Simulation summary

Compound & Space group & Functional & Hole mass (harmonic mean over directions) [m_e] \\
\hline
Cd2SeTe & P-4m2 & PBEsol & 0.119 \\